According to r²SCAN, Sn substituting for Nb in rhombohedral KNbO3 (space group R3m) (1 in 7) has a net spin moment of the cell of 1 μB and a largest spin moment on one atom of 0.088 μB. At the r2SCAN+D4 level, F substituting for O in MgH6Cu3O6Cl2 (space group P-3m1) (1 in 18) shows a net spin moment of the cell of 8 μB and a largest spin moment on one atom of 0.705 μB. At the r2SCAN+rVV10 level, neutral interstitial phosphorus in Ga3In2P5 (space group C2) (30-atom supercell) shows a net spin moment of the cell of 1 μB and a largest spin moment on one atom of 0.220 μB. At the r²SCAN level, tantalum incorporated on the zinc sublattice in sphalerite zinc telluride (1 out of 16) (remark: doubtful: the moment doesn't fit the electron count, so bands are partly filled on this k-mesh) shows a net spin moment of the cell of 2.851 μB and a largest spin moment on one atom of 1.580 μB. At the Hartree-Fock level, a neutral oxygen vacancy (site 6 of 12) in TiFe3Bi3PbO12 (space group P1) (40-atom supercell) (remark: not the ground state) shows a net spin moment of the cell of 28 μB and a largest spin moment on one atom of 4.465 μB. According to r²SCAN, a neutral O vacancy in K2FeO6I (space group Fm-3m) (40-atom cell) (remark: not the ground state) has a net spin moment of the cell of 20 μB and a largest spin moment on one atom of 4.028 μB. According to GGA-PBEsol, a neutral boron vacancy in a sheet of BSe (boron monoselenide) (36-atom supercell) (remark: doubtful) has a net spin moment of the cell of 0.333 μB and a largest spin moment on one atom of 0.043 μB. At the r²SCAN level, Sn substituting for Sc (site 1 of 2) in ScGaO3 (space group R3) (1 in 8) shows a net spin moment of the cell of 1 μB and a largest spin moment on one atom of 0.181 μB. At the GGA-PBEsol level, Sr substituting for Ba in BaV3O8 (space group P21/m) (1 in 4) shows a net spin moment of the cell of 4 μB and a largest spin moment on one atom of 0.575 μB. At the GGA-PBEsol level, chromium incorporated on the copper sublattice in H6Cu3ZnO6Cl2 (space group P-3m1) (1 out of 6) shows a net spin moment of the cell of 7 μB and a largest spin moment on one atom of 2.521 μB. According to LDA, a neutral interstitial copper atom in Co4ZnMgS8 (space group F-43m) (28-atom supercell) (remark: doubtful) has a net spin moment of the cell of 0.001 μB and a largest spin moment on one atom of 0.000 μB. At the PBEsol+SOC level, Ni substituting for Mg in MgCu2SiS4 (space group Pmn21) (1 in 4) shows a net spin moment of the cell of 1.988 μB, a largest spin moment on one atom of 1.019 μB and a largest orbital moment on one atom, in size of 0.165 μB.